With r2SCAN+rVV10, we obtain for a C atom (in CO; bonded to O, and to O of the surface) of reacted Cr(CO)6 (split into C4CrO4 (on Ir), CO2 (with O from the slab, with no bond to the surface) and CO (on Ir)) on Ir(111), with a quarter layer of O in fcc hollows (2×2) (coverage 0.98 per nm²) (remark: other products may be lower) a bonded C–O distance of 1.17 angstrom, a C(adsorbate)-O(surface) bond distance of 1.16 angstrom and a height above the topmost non-hydrogen atom of the adsorbate-free surface of 2.0 angstrom.
Calculations on Cl on O's site in amorphous In-Ga-Zn oxide (In:Ga:Zn = 5:1:6) (mean over sites) with HSE06 (relaxed in HSE06) + transition-state theory with r2SCAN prefactors (remark: a learned potential made the glass; not checked against measurements; a lower hop is often missed; one hop doesn't show how mobile it is) yield a log₁₀(k/s⁻¹) for the lowest-barrier Cl hop to another site, q = +1, 100 °C of -6.9, a log₁₀(k/s⁻¹) for the lowest-barrier Cl hop to another site, q = +1, 250 °C of -1.2 and a log₁₀(k/s⁻¹) for the lowest-barrier Cl hop to another site, q = +1, 400 °C of 2.0.
Calculations on a C atom (bonded to 3 H and O; C-O 1.39 Å) of intact adsorbed Ti(OMe)4 on hydroxylated m-HfO2(-111) slab with 2.3 singly coordinated and 2.3 bridge-bonded OH groups per nm² of surface (coverage 0.76 per nm²) with r2SCAN ΔSCF on r2SCAN+rVV10 geometries (remark: not checked against measurements; a bond of the surface opens) yield a core-level C 1s binding-energy shift (relative to C bonded to 3 H and O in gaseous Ti(OMe)4) of 0.70 eV, an initial-state part of the C 1s shift (relative to C bonded to 3 H and O in gaseous Ti(OMe)4) of 1.60 eV and a final-state (screening) part of the C 1s shift (relative to C bonded to 3 H and O in gaseous Ti(OMe)4) of -0.90 eV.
With r2SCAN+rVV10, we obtain for a single Rh atom adsorbed at a close-packed step of Al(100) (remark: the adatom is metastable, as it's lower once it enters or rearranges the surface) a dNN(Al) at the step foot of 2.37 angstrom and a magnitude of the Hirshfeld spin moment at the step's foot of 0.00 μ_B.
With HSE06 (relaxed in HSE06), we obtain for a single F-for-O substitution in an amorphous InGaZnO4 model obtained by cooling at 3 K ps⁻¹ (at an O site originally bonded to Ga at 1.89 Å, Ga at 1.89 Å, Ga at 1.92 Å) (remark: a learned potential made the glass; not checked against measurements; one site in one model; includes a lasting rearrangement of the glass) a Fermi level, counted upwards from the conduction band minimum, at which the ion takes two electrons and parts into a neutral O vacancy and a distant ion (charge +1) of 0.92 eV.
Calculations on an O atom (bonded to 1 Ga at 1.82 Å and 2 Zn at 2.00 to 2.05 Å; 2.6 Å from the defect's centre; 6.8 Å into the amorphous InGaZnO4 from the interface) at W on Ga's site with added H (charge +3; spin moment 1 μB; 6.8 Å into the amorphous InGaZnO4 from the interface) in a stack of amorphous SiO2 film on amorphous InGaZnO4 with PBEsol ΔSCF on HSE06 geometries (remark: atoms' shifts narrowly missed their lab check; one small model of the interface; includes a wider rearrangement of the stack; an unsure alignment) yield an initial-state part of ΔEB(O 1s) w.r.t. the mean EB of interior sites in amorphous InGaZnO4 with the defect absent of 0.75 eV and a final-state term in ΔEB(O 1s), taking the interior mean of the defect-free amorphous InGaZnO4 as zero of 0.06 eV.
Calculations on AlFI(ads) → AlF(ads) + I(ads) on Al-terminated NiAl(100) with optB88-vdW//rev-vdW-DF2 (remark: the same calculation in rev-vdW-DF2 missed its lab check; the saddle is mainly another motion than the bond's breaking) yield a transition-state energy relative to the adsorbed reactant of 0.03 eV.
Calculations on the reaction Y* + 3 HCl(g) + THF(g) → Y vacancy holding 3 H + YCl3(THF)(g) at a top Y atom (originally bonded to 5 O) on pristine bixbyite Y2O3(111) surface (1.94 nm² cell) with r2SCAN+rVV10 (remark: not checked against measurements) yield a ΔE_overall per atom removed of -1.79 eV.